Calculated properties

- InGaZnO4 (space group P2/m), V_O–Al_Ga, ordered-cation model, O site with local environment Ga×1, In×3, mean 2.15 Å, N↑ − N↓ equivalent to 0 μB at q = +2 and 1 μB at q = +1: HISS (remark: one charge is never the lowest (negative U); the pair isn't bound at some charges; such values missed their lab check) E_abs for electron photoemission to the conduction band from q = +1 (vertical) 1.59 eV, vertical luminescence energy for valence-band hole capture, initial defect charge +1 2.46 eV
- CH3NCH2* → CH3NCH* + H* on the Al-terminated θ-CuAl2(001) surface: RPBE//rev-vdW-DF2 (remark: not checked against measurements) energy change of the surface reaction, each species adsorbed on its own 0.66 eV
- solid C3H9Cl3N2Si (SMILES CN(C)N(C)[Si](Cl)(Cl)Cl), molecular solid, P21/c, 4 f.u. per primitive cell: PBE0-D4//rev-vdW-DF2 (remark: the same calculation in rev-vdW-DF2 missed its lab check on differences between like compounds) static sublimation energy without vibrational contributions 73.5 kJ mol⁻¹, sublimation enthalpy ΔH_sub at 298 K 68.4 kJ mol⁻¹, ΔE_disp (D4 part of the static sublimation energy) 76.4 kJ mol⁻¹
- transition state in the aqueous oxidation of the Ge-H bond of GeH(SiH3)(OH)-H (a cluster model of SiGe) by H2O2, 3 further explicit waters, etchant at 1 mol/L, one-step oxidation; at this point: Ge-O forms, H-O forms, Ge-H breaks, O-O breaks and 4 H transfers: ωB97M-V/SMD//B3LYP-D4 (remark: probably too high, as this functional overestimates saddles with a long O-O bond) Ge–H(leaving group) Wiberg bond index 0.59, IAO partial charge of the central Ge 0.72 e, q_IAO(leaving H) 0.02 e, bond order (Wiberg) of the nascent Ge–O bond 0.12
- AlSb (space group F-43m), Si on Sb's site, charge -1: DFT (PBEsol) diagonal element of the isotropic on-site force-constant matrix of Si 10.0 eV/Å²
- (In,Nb)-codoped HfO2 in the non-polar Pbcn phase, with In on 12.5% and Nb on 12.5% of cation sites, zero stress, one Hf24In4Nb4O64 special quasirandom structure (SQS): r2SCAN+rVV10 effective coordination number of indium 5.8, average length of bonds to In 2.148 Å, effective coordination number of hafnium 5.8, average length of bonds to Hf 2.078 Å, effective coordination number of niobium 5.5, average length of bonds to Nb 1.977 Å
- amorphous Al2O3 with 7.2 OH per nm², reaction O-[C3H9Si]* + MoCl5 → O-MoCl4* + [C3H9Si]Cl at a full inhibitor layer of (dimethylamino)trimethylsilane (bound by SiMe3(NMe2) + H* → SiC3H9* + C2H7N; 2.7 per nm²), 1.11 nm² cell, gas at 10 Pa: transition-state theory on optB88-vdW//r2SCAN+rVV10 (remark: not checked against measurements; one patch of a glass that a learned potential made; the slab has a lower form; with estimated vibrations) log10 of the net rate per site in s⁻¹ at 250 °C, for this reaction in the absence of competing ones -8.3, log10 of the net rate per site in s⁻¹ at 400 °C, for this reaction in the absence of competing ones -6.9, log10 of the net rate per site in s⁻¹ at 550 °C, for this reaction in the absence of competing ones -5.9
- c-Si, N_i–As_Si, charge +1, spin 1/2, about C1 symmetry, nucleus: As with 4 Si at 2.40 to 2.42 Å, part of the defect, 4.57 Å from the atom with the most spin: HSE06 hybrid DFT (remark: this charge is never the stable one; rough, as it's sensitive to the k-mesh; the isotropic part lacks core polarization; in a test radical the isotropic part was over 25% off the all-electron value) ⁷⁵As principal hyperfine coupling constant of smallest magnitude 1.45 MHz, arsenic-75 hyperfine tensor eigenvalue with the middle absolute value 1.54 MHz, ⁷⁵As A-tensor principal value A3 (ordered by increasing magnitude) 7.26 MHz
- Ge (space group Fd-3m), Tl_Ge at the (111) intrinsic stacking fault, defect charge of -1: r2SCAN (VASP) Bader charge on Tl at the site closest to the fault plane 0.0 e, d_min(Tl–Ge) at the site closest to the fault plane 2.594 Å, off-site shift Δr(Tl) at the site closest to the fault 0.02 Å, QTAIM charge of Tl at a site remote from the fault 0.0 e, d_min(Tl–Ge) far from the fault 2.583 Å, off-site shift Δr(Tl) at a site remote from the fault 0.00 Å
- the aqueous cleavage of the Si-C bond of Si(CH3)3-CH3 (a cluster model of a low-k organosilicate) by OH⁻, 3 further explicit waters, etchant at 1 mol/L, direct path with no adduct: r2SCAN-D4/SMD//B3LYP-D4 (remark: this method missed its lab check; the change with temperature is unreliable; B3LYP-D4 and ωB97M-V disagree, so the saddle may be misplaced) base-10 logarithm of the per-bond Eyring rate in s⁻¹ at 80 °C and an etchant concentration of 1 mol L⁻¹ -14.2
- Si0.5Ge0.5(100) 2×1 with a single Cl bonded to each dimer atom, etch step (*Si)2(*SiCl)GeCl + HCl(g) → (*Si)2GeCl2 + *SiHCl (HCl breaking the Ge-Si dimer bond), initial bond lengths at one Ge site: Ge–Cl 2.16 Å, Ge–Si 2.40, 2.41, 2.46 Å, cell area 1.22 nm²: transition-state theory on rev-vdW-DF2//r2SCAN+rVV10 (remark: r2SCAN+rVV10 missed its lab check on barriers; one random arrangement of the alloy) log10 of the reaction rate per free site (s⁻¹) from the gas at 1 Torr and 25 °C -20.9, log10 of the reaction rate per free site (s⁻¹) from the gas at 1 Torr and 250 °C -10.8, log10 of the reaction rate per free site (s⁻¹) from the gas at 1 Torr and 600 °C -5.3, lg(k/s⁻¹) at 25 °C, reactant already adsorbed -14.0
- ZB GaAs, point defect Ge_Ga, defects of charge +1 at 1 × 10²⁰ cm⁻³, no scattering by free electrons or holes: r2SCAN + T-matrix and Boltzmann transport (remark: this method missed its lab check on dopants that give free carriers; the defect's scattering is probably a little low) average rate of phonon scattering by defects at 0.5 THz from bond-stiffness changes alone 0.0010 ns⁻¹, average rate of phonon scattering by defects at 1 THz from bond-stiffness changes alone 0.019 ns⁻¹, average rate of phonon scattering by defects at 1.5 THz from bond-stiffness changes alone 0.17 ns⁻¹, average rate of phonon scattering by defects at 2 THz from bond-stiffness changes alone 2.4 ns⁻¹, average rate of phonon scattering by defects at 3 THz from bond-stiffness changes alone 6.3 ns⁻¹, average rate of phonon scattering by defects at 4 THz from bond-stiffness changes alone 0.73 ns⁻¹
- all-amorphous HfO2-on-In2O3 stack, O atom (bonded to 3 In at 2.06 to 2.13 Å; 3.1 Å from the defect's centre; 2.8 Å into the amorphous In2O3 from the interface) at an O vacancy with added NH (charge 0; 1.0 Å into the amorphous In2O3 from the interface) in a stack: r2SCAN ΔSCF on HSE06 geometries (remark: atoms' shifts narrowly missed their lab check; one small model of the interface) ΔBE(O 1s) vs. the interior mean of defect-free amorphous In2O3 0.06 eV
- beta-Ga2O3, V_O–N_O, in the lowest-energy configuration along its migration path: r2SCAN meta-GGA (remark: a rival form or path lies close; not checked against measurements) lowest of the three principal elastic dipole components, charge +1, Fermi level pinned to the VBM (positive = lattice dilation) 2.0 eV, elastic dipole tensor, middle principal component, q = +1, EF at VBM, positive if the defect expands the lattice 4.6 eV, elastic dipole tensor, max. principal value (q = +1, EF at VBM, > 0 for expansion) 6.8 eV
- amorphous Al2O3 layer between (110)-oriented tungsten electrodes with an additional 6.2 oxygen atoms per square nanometre, O atom (bonded to 4 Al at 1.77 to 2.22 Å; 5.4 Å into the amorphous Al2O3 from the electrode's outer plane) in a stack: PBEsol ΔSCF on r2SCAN geometries (remark: atoms' shifts narrowly missed their lab check; one small model of the interface; the stack has a lower, rebuilt form; the oxide's binding energies are probably too high) O 1s core-electron binding energy (CEBE) from the Fermi level, with one-line calibration to experiment 532.01 eV
- CF2 on fluorinated rutile TiO2(110) (5.2 terminal F and 5.2 bridging F per nm²), coverage 0.87 per nm², reacted: CF4 (with F2 from the surface, unbound): rev-vdW-DF2//r2SCAN+rVV10 (remark: not checked against measurements; electrons probably enter the slab's conduction band, so it's sensitive to the cell and method; depends on the slab's thickness; the surface is metastable, as it has a lower form; other products may be lower) adsorption energy with surface reaction, referenced to the gas-phase molecule (exothermic negative) -1.51 eV